compound; space group; system; method; remark; result
gas-phase dissociation AsMe2(NEtMe) → AsMe(NEtMe) + CH3; -; -; r²SCAN-D4//ωB97X-D3(BJ); not checked against measurements; bond dissociation energy at 0 K 2.34 eV
monoclinic HfO₂; P2₁/c; Ti_Hf–N_O, charge 0, spin 1/2, on the O site with 3 Hf at a mean 2.08 Å, about C1 symmetry, nucleus: Hf with 6 O at 2.02 to 2.27 Å and 1 N at 2.22 Å, 2.22 Å from the atom with the most spin; r²SCAN on HSE06 geometries; this charge is never the stable one; net spin on the atom (in its Voronoi cell) -0.007 electrons
amorphous In-Zn mixed oxide with a molar In-to-Zn ratio of 1:3; -; "O atom (bonded to 1 In and 3 Zn; 2.81 Å from the defect) at interstitial H (charge -1; as H on metal; nearest metals Zn at 1.6 Å, Zn at 1.9 Å, In at 2.2 Å, Zn at 3.0 Å and Zn at 3.1 Å)"; HSE06 on r²SCAN geometries; "such values missed their lab check; a learned potential made the glass; usually not the lowest form at this charge; the sign means little, as η is near 1"; quadrupole coupling C_Q of ¹⁷O -2.08 MHz
regular Si-N bond near the interface of Si₃N₄ on the polar faces of Al₀.₂₅Ga₀.₇₅N; -; 1.1 Å into the amorphous Si3N4 from interface 2, the N face, (000-1), of Al0.25Ga0.75N against Si3N4, total charge 0, reaction: among the atoms of Si-N + a free H atom, a step that forms N-H; r²SCAN; "one path at one site in one model; a more direct path may be much lower; an end point may not be fully relaxed; the start is hardly a minimum; the climb out of an intermediate well exceeds this barrier; more than one step, with one saddle converged; not checked against measurements"; forward barrier 0.02 eV
Ir(CH₂CHCH₂)(CO)₃(ads) → Ir(CH₂CCH₂)(CO)₃(ads) + H(ads) on Ir(111) at an O precoverage of 7.4 nm⁻²; -; 1.61 nm² cell; harmonic transition-state theory on optB88-vdW//rev-vdW-DF2; "the same calculation in rev-vdW-DF2 missed its lab check on clean surfaces' barriers; a ligand is bound by another atom than usual; an adsorbed state may be short-lived; the barrier may be far too high, as the path may not begin at the reactant's lowest pose; may be too fast, as any rise to the separated fragments isn't counted"; "log10 of the forward rate constant in s⁻¹ (200 °C) 5.0; log10 of the forward rate constant in s⁻¹ (300 °C) 6.5; log10 of the forward rate constant in s⁻¹ (400 °C) 7.5"
the reaction RuCl4* → RuCl3* + Cl* on Al-terminated RuAl(100) precovered with 4.7 C2H5 per nm²; -; 1.07 nm² cell; optB88-vdW//rev-vdW-DF2; "the same calculation in rev-vdW-DF2 missed its lab check on clean surfaces' barriers; the layer rearranges into a higher form than its reference, and a lower one may exist; the barrier may be too high, as the path starts above the reactants' lowest state"; activation barrier from the adsorbed reactant 0.48 eV
monoclinic ZrO₂; P2₁/c; point defect Mg_Zr, charge 0, C1 symmetry, atom: the defect's O, with 1 O, 2 Zr and 1 Mg as neighbours; r²SCAN; -; "single-atom (Einstein) wavenumber (stiffest axis, with all other atoms held) 640 cm-1; single-atom (Einstein) wavenumber (middle axis, with all other atoms held) 512 cm-1; single-atom (Einstein) wavenumber (softest axis, with all other atoms held) 285 cm-1"
BH₃* → BH₂* + H* on acac-precovered Ru(101̄5) (1.8 acac/nm²); -; 1.69 nm² cell, acac: acetylacetonate; rev-vdW-DF2; the barrier may be too high, as the path starts above the reactants' lowest state; "B-H distance in the transition state (breaking bond) 1.90 Å; magnitude of the transition state's imaginary frequency (rigid slab) 255 cm-1; net Bader charge on the adsorbate in the transition state -0.38 e; zero-point correction to the forward barrier -0.10 eV"
α-Al₂O₃; R3̄c; point defect Nᵢ, net spin 2 μB at charge +1 and 1 μB at charge 0; DD-r²SCAN; "the same atoms are lower as another defect; one vibration describes it poorly; such barriers missed their lab check, and real ones can be far lower"; "classical capture barrier from the configuration-coordinate curves (hole capture at charge 0) 1.13 eV; Marcus capture barrier (hole capture at charge 0) 0.27 eV"
amorphous Ga-Zn mixed oxide with a molar Ga-to-Zn ratio of 5:1; -; "Ga atom (neighbours O at 1.80, 1.81 and 1.82 Å; H at 1.66 Å; nearest metal Ga at 3.06 Å; 1.66 Å from the defect) at an O vacancy holding one H (charge +1; as H on metal; the missing O was bonded to 3 Ga and 1 Zn; nearest metals Ga at 1.7 Å, Ga at 2.1 Å, Ga at 2.3 Å, Zn at 2.8 Å and Ga at 3.5 Å)"; HSE06 ΔSCF on r²SCAN geometries; "not checked against measurements; a learned potential made the glass; without the cell's charged background, about 0.2 eV higher per unit of positive charge"; core-level Ga 2p binding-energy shift (relative to its element's mean in the defect-free film) 0.30 eV
alpha-quartz SiO₂; P3₂21; Hf_Si–F_O, charge 0, spin 1/2, about C1 symmetry, nucleus: O with 2 Si at 1.62 Å, 1.62 Å from the atom with the most spin, the lower in isotropic coupling's size of 2 such; HSE; this charge is never the stable one; "principal ¹⁷O hyperfine value (smallest in size) -39.6 MHz; principal ¹⁷O hyperfine value (middle in size) -39.9 MHz; principal ¹⁷O hyperfine value (largest in size) -52.0 MHz; core-polarization part of the isotropic ¹⁷O hyperfine coupling 2.15 MHz"
SnO₂ in non-crystalline form; -; reaction Sn-O + H2 → Sn-H + H-O of one molecule with one Sn-O bond, at one 2.03 Å bond picked as typical, with the attacked Sn bonded to 6 O, and the leaving O to 3 Sn at angles of 107° and 127° to the bond; transition-state theory on r²SCAN+rVV10; "not checked against measurements; a learned potential made the glass; reducing the cations instead may be far more favourable; the attacked bond doesn't fully break; no tunnelling or back reaction"; "log10 of the prefactor in s⁻¹ (including the zero-point term, 25 °C) 13.8; log10 of the prefactor in s⁻¹ (including the zero-point term, 400 °C) 13.1; log10 of the prefactor in s⁻¹ (including the zero-point term, 900 °C) 12.9"
transition state of the gas-phase protolysis Ru(C2H5)Cp(CO)2 + CH3CH2OH → Ru(CH3CH2O)Cp(CO)2 + C2H6; -; singlet path; ωB97X-D3(BJ); -; "Ru-C distance (breaking bond) 2.36 Å; Ru-C Mayer bond order (breaking bond) 0.48; H-O distance (breaking bond) 1.37 Å; H-O Mayer bond order (breaking bond) 0.29; Ru-O distance (forming bond) 2.17 Å; Ru-O Mayer bond order (forming bond) 0.38"
Si(100)-(2×1) with H-saturated dimers (1 H on each dimer Si); -; one impact of a neutral 25 eV Kr atom, incident along the normal, aimed at a point 0.1 Å from the highest Si atom, on a line that passes 0.58 Å from H 1.4 Å above the top and 0.10 Å from Si at the top, slab at 0 K, depths below the host's highest atom, negative above it; r²SCAN molecular dynamics; one trajectory, not a mean; "distance from the projectile to its nearest atom (at 1.3 fs) 3.11 Å; distance from the projectile to its nearest atom (at 9.8 fs) 2.50 Å; distance from the projectile to its nearest atom (at 18.5 fs) 2.04 Å; distance from the projectile to its nearest atom (at 26.9 fs) 2.20 Å; distance from the projectile to its nearest atom (at 36.6 fs) 2.06 Å; distance from the projectile to its nearest atom (at 46.7 fs) 1.83 Å"
a single Zn adatom on bare Ge(100), with buckled dimers (p(2×2)); -; -; GGA-PBEsol; the same calculation in r2SCAN+rVV10 missed its lab check on metal adatoms; adsorption energy from the free atom (negative if bound) -1.104 eV
reaction Ni(CH2CHCH2)2(g) + 4 SiH3N(CH3)2(g) → NiSi2(s) + 2 SiH3CH2CHCH2(g) + 4 HN(CH3)2(g) + H2(g); -; -; rev-vdW-DF2; this method missed its lab check, putting depositions too far uphill; "electronic reaction energy -1.59 eV; reaction free energy with each gas at 1 bar (200 °C) -2.58 eV; reaction free energy with each gas at 1 bar (300 °C) -2.84 eV; reaction free energy with each gas at 1 bar (400 °C) -3.10 eV"